According to MACE-MPA-0+D3(BJ) (machine-learned potential), Br1 Ca1 I3 Sr1 [C2/m] has a G_Hill of 5.75 GPa, a Hill Young's modulus EH of 15.10 GPa, a highest Γ-point phonon frequency of the simulation cell of 190.9 cm^-1, an alloy formation enthalpy from the P2/m parent compounds SrCaI4 and SrCaBr4 of 0.891 meV/atom and a ν (Hill average) of 0.314. According to SOGGA, Ag1 As4 Li3 Sr4 [I-42m] has a G_Hill of 31.71 GPa, a Hill Young's modulus EH of 77.93 GPa, a highest Γ-point phonon frequency of the simulation cell of 380.4 cm^-1, an alloy formation enthalpy from the P4/nmm parent compounds LiSrAs and AgSrAs of -7.044 meV/atom, a ν (Hill average) of 0.229 and a polycrystalline longitudinal sound velocity of 4.374 km s⁻¹. According to PET-OMat-S (machine-learned potential), I1 Mg1 N1 Sr1 [P-6m2] has a G_Hill of 20.79 GPa, a Hill Young's modulus EH of 54.70 GPa, an elastic tensor component C11 of 87.84 GPa, an elastic tensor component C12 of 45.99 GPa, an elastic tensor component C13 of 20.65 GPa and an elastic tensor component C33 of 95.75 GPa. According to MACE-MPA-0 (machine-learned potential), Mg3CdO4 [C2/m] has a G_Hill of 80.46 GPa, a Hill Young's modulus EH of 202.1 GPa, a ν (Hill average) of 0.256, a polycrystalline longitudinal sound velocity of 7.115 km s⁻¹, a polycrystalline transverse sound velocity of 4.074 km s⁻¹ and a θD from the mean sound velocity of 612.0 K. According to PBEsol, KBaSeCl [P4/mmm] has a G_Hill of 16.40 GPa, a Hill Young's modulus EH of 41.54 GPa, an elastic tensor component C11 of 54.42 GPa, an elastic tensor component C12 of 29.89 GPa and an elastic tensor component C13 of 8.91 GPa. According to PET-OMat-S (machine-learned potential), Ag1 Br4 Cu3 [P-43m] has a G_Hill of 8.83 GPa, a Hill Young's modulus EH of 24.69 GPa, a highest Γ-point phonon frequency of the simulation cell of 150.6 cm^-1, an alloy formation enthalpy from the F-43m parent compounds CuBr and AgBr of 9.873 meV/atom, a ν (Hill average) of 0.397 and a polycrystalline longitudinal sound velocity of 3.178 km s⁻¹. According to MACE-MPA-0 (machine-learned potential), Ge3 Pb6 Sn1 [I-4m2] has a G_Hill of 7.94 GPa, a Hill Young's modulus EH of 21.93 GPa, an elastic tensor component C11 of 43.13 GPa, an elastic tensor component C12 of 21.02 GPa, an elastic tensor component C13 of 26.96 GPa and an elastic tensor component C33 of 41.35 GPa. According to PBEsol, Ag1 Cd1 In1 Se3 [Cm] has a G_Hill of 14.30 GPa, a Hill Young's modulus EH of 39.35 GPa, a ν (Hill average) of 0.376, a polycrystalline longitudinal sound velocity of 3.540 km s⁻¹, a polycrystalline transverse sound velocity of 1.579 km s⁻¹ and a θD from the mean sound velocity of 175.5 K.